DFT results

clean GaAs(110), reaction InCl(g) → InCl* (adsorption of a growth species), 1.35 nm² cell
functional: HSE06-D3(BJ)//r²SCAN+rVV10
remark: not checked against measurements
adsorption energy E(surface + adsorbate) − E(surface) − E(free adsorbate): -1.73 eV